Computed values

compound; space group; case; method; shortest P-Cu distance [Å]; displacement of P off the lattice site [Å]
Cu; Fm-3m; F-P pair (F on Cu's site and P on Cu's site), separated by 3.22 Å, their lattice sites by 3.57 Å, 4 host atoms adjacent to both, 108-site supercell; r²SCAN; 2.52; 0.01